Calculated properties

CH adsorbed on the Si-terminated NbSi2(10-12) surface precovered with 3.9 Si atoms/nm², surface cell area 1.53 nm² by optB88-vdW//rev-vdW-DF2 (remark: the same calculation in rev-vdW-DF2 missed its lab check on clean surfaces; the surface itself rearranges; an adsorbed state may be short-lived; the search may have missed a lower arrangement of the layer) → formation energy relative to CH4(g) and H2(g) 0.85 eV, change in adsorption energy relative to the clean surface (positive = weaker binding) 0.14 eV